Computed values

Task: estimate the r²SCAN+rVV10 result for MnCd2S3 (P6_3mc) (+2% (11-20) biaxial strain) (remark: not the ground state).
Answer: net spin moment 0.83 Bohr magnetons per atom

Task: estimate the HSE06 result for FePdCu2 (P4mm) (+2% uniaxial strain along [100]).
Answer: net spin moment 0.86 Bohr magnetons per atom